Computed values

With r2SCAN+rVV10//rev-vdW-DF2, we obtain for AlHCl2* → AlCl2* + H* on Rh(111) (remark: the same calculation in rev-vdW-DF2 missed its lab check; the slab's lower magnetic state isn't used) an activation energy from the adsorbed reactant of 0.03 eV and an ETS − E(gas-phase reactant) of -3.29 eV. Calculations on the loss of one H atom from adsorbed CH3CHCH2 to the Al/Co-terminated CoAl(110) surface, leaving CH2CHCH2* and H* with r2SCAN+rVV10//rev-vdW-DF2 (remark: the same calculation in rev-vdW-DF2 missed its lab check; the slab's lower magnetic state isn't used) yield an activation energy from the adsorbed reactant of 0.54 eV and an ETS − E(gas-phase reactant) of -1.13 eV. Calculations on the reaction Al(iPr-amd)Cl* → Al(iPr-amd)* + Cl* on Al/Ni-terminated NiAl(110) (iPr-amd: N,N'-diisopropylacetamidinate) with r2SCAN+rVV10//rev-vdW-DF2 (remark: the same calculation in rev-vdW-DF2 missed its lab check) yield an activation energy from the adsorbed reactant of 0.40 eV. Calculations on the dissociation of adsorbed CH3C(CH2)CH3 into adsorbed CH3C(CH)CH3 and H on Mo/N-terminated β-Mo2N(001) with r2SCAN+rVV10//rev-vdW-DF2 (remark: the same calculation in rev-vdW-DF2 missed its lab check) yield an activation energy from the adsorbed reactant of 0.63 eV and an ETS − E(gas-phase reactant) of -1.06 eV.